Calculated properties

1. C6Br6 in P21/c: r²SCAN+D3(BJ) calculated density 3.497 g cm⁻³, nearest-neighbor distance averaged over all atoms 1.640 angstrom, lattice parameter along the a axis 8.500 angstrom, lattice constant b 5.311 angstrom, lattice constant c 12.23 angstrom, angle between the a and c axes of the conventional cell 108.5 deg
2. Sr4Bi2O in I4/mmm: r2SCAN ΔE_f -1.73 eV atom⁻¹
3. Co3Ni4 in I4/mmm, under 4 GPa pressure: PBEsol theoretical E_gap 0.00 eV
4. GdCoGe3 in Pmn21: r2SCAN net spin moment 1.40 μ_B/atom
5. PbSiO3 in Pmmn: SCAN average electron effective mass 0.46 m₀
6. Al2Te3 in I41md: HSE06 theoretical E_gap 2.31 eV; vs observed: Al2Te3 (phase not stated): band gap = 2.4 eV
7. La3GeS2 in C2/m, atomic ordering with C2/m symmetry: PBEsol volume per atom 26.3 Å³/atom
8. TaCoSi in P-42m: LDA (VWN) theoretical E_gap 0.00 eV
9. CSe2 in P42/mnm: HSE06+D3 (remark: doubtful) harmonic mean of the directional hole effective masses 0.930 m₀
10. MnS6F2 in C2/m, ε_biax = -2.4% in the (010) plane: OFR2 net spin moment 0.56 μ_B/atom
11. GaBN2 in P3m1, -1% biaxial strain in the (0001) plane: LDA harmonic mean of the directional hole effective masses 0.728 m₀, strain energy E_s 3.037 meV/atom, direction-averaged in-plane stress σ_ip (positive for tension) -5.902 GPa
12. Cd3Zn2Te5 in Cm, +1.6% biaxial strain in the (100) plane: PET-OMAD-S (machine-learned potential) strain energy E_s 3.502 meV/atom, direction-averaged in-plane stress σ_ip (positive for tension) 1.083 GPa
13. L12 VRh3: PBEsol+SOC density of states within about 0.2 eV of the Fermi energy 0.612 states/eV per atom, average v_F 4.707 10⁵ m/s
14. PuSi2 in P6/mmm: PBEsol+SOC (remark: not the ground state) theoretical E_gap 0.00 eV
15. Sc6CuTeSe in P-62m: HISS+SOC theoretical E_gap 0.00 eV
16. V3IrNi3Si5 in R3m: PBEsol theoretical E_gap 0.00 eV
17. NiIr5 in Cmmm, ε_biax = +2% in the (001) plane: WC density of states within about 0.2 eV of the Fermi energy 1.276 states/eV per atom
18. CdHgSSe in I-4m2: r2SCAN volume per atom 27.5 Å³/atom
19. Mn2CrSnS6 in R3: r²SCAN+rVV10 (remark: doubtful: it includes the strain energy of another functional's geometry) ΔE_f -0.89 eV atom⁻¹
20. TaRuCoGa in F-43m: PBEsol volume per atom 13.7 Å³/atom
21. BaNiTe2O8 in R-3: LDA ΔE_f -1.46 eV atom⁻¹
22. SnHgSe2 in P4/mmm: PBEsol ΔE_f -0.29 eV atom⁻¹
23. Pb3Ge5 in R3m: rSCAN density of states within about 0.2 eV of the Fermi energy 0.353 states/eV per atom
24. CdPbHg4Se2Te4 in C2: r2SCAN ΔE_f -0.28 eV atom⁻¹